tetragonal MgSiTe₅ (space group I4̄); an independent-particle absorption spectrum (r2SCAN+rVV10, shifted to HSE06's gap); theoretical height of the onset of absorption above the band gap 0.09 eV; birefringence at 589 nm 3.095; refractive index at 589 nm 5.63
rhombohedral Sc₃B₄S (space group R3̄m); r²SCAN; net moment 0.0 μB/atom